Simulation summary

Mg3Bi [Pm-3m] by r2SCAN => field gradient Vzz (Mg) -0.67 ×10²¹ V/m², field gradient's asymmetry (Mg) 0.00, quadrupole coupling size (Mg) 3.22 MHz, highest NQR line (Mg) 0.966 MHz, field gradient Vzz (Bi) 0.00 ×10²¹ V/m²
La7Co2Zn2 [Cmmm, orthorhombic] by r2SCAN => density 6.37 g/cm³